Calculated properties

Formula; Symmetry; Functional; Theoretical bandgap [eV]
SrCuGa3; I4mm; OFR2; 0.00